Computed values

When tetragonal Sn6CdMg5As12 (I-4, tetragonal) is calculated with r2SCAN meta-GGA, the magnetic moment is 0.0 μB/atom.
When ThMgCu (P-62m) is calculated with r2SCAN meta-GGA, the magnetic moment is 0.0 μB/atom.